First-principles data

| formula | space group | theory | formation energy referenced to the P6/mmm phases of YPt2Ni3 and LaPt2Ni3 [meV atom⁻¹] | ν_H | longitudinal sound velocity v_l (polycrystalline) [km s⁻¹] | isotropic aggregate V_S [km s⁻¹] | θ_D from elastic constants [K] |
|---|---|---|---|---|---|---|---|
| LaYPt4Ni6 | Immm | GGA-PBEsol | 3.727 | 0.314 | 4.765 | 2.481 | 332.4 |